Simulation summary

clean W(110), reaction HfCl4 → HfCl3* + Cl* at a full inhibitor layer of tris(dimethylamino)(methyl)silane (bound by SiMe(NMe2)3 → SiC5H15N2* + C2H6N*; 1.3 per nm²), less one molecule per cell,, A = 1.48 nm² per cell | r2SCAN+rVV10 | atoms-in-molecules (AIM) charge of the reacting W atom at the transition state: 0.11 e | atoms-in-molecules (AIM) charge of the reacting Hf atom at the transition state: 1.85 e | atoms-in-molecules (AIM) charge of the reacting Cl atom at the transition state: -0.67 e